First-principles data

Formula  Symmetry  System  Method  Remark  Result
BaSiP2O8  C2/m  -2% uniaxial strain along [010]  PBEsol  without LO-TO splitting  ω_max(Γ) 1195 cm^-1
Sc4SnTe7  #164  -  r2SCAN+rVV10  -  calculated band gap 0.3 eV
PtCuMoTa  #47  -  PET-OMAD-S (machine-learned potential)  -  E_f -0.2 eV atom⁻¹
Zn2TaSb  #119  -  PBEsol  -  bulk resistivity at room temperature 30 μΩ-cm
Ba2Zn2As2O  I4/mmm  -  MACE-MPA-0 (machine-learned potential)  -  bulk modulus 33 GPa
ZnAuCsTe2  #67  -  r2SCAN+D4  -  volume per atom 34 Å3/atom
AgRuCo  #107  -  LDA  -  average DOS within approximately ±0.2 eV of the Fermi level 1.118 states/eV per atom; mean carrier speed at the Fermi energy 2.827 10⁵ m/s; largest single-site spin moment (m_max) 0.001 Bohr magnetons
In5GaP5Bi  #25  -  GFN1-xTB (tight binding)  -  volume per atom 28 Å3/atom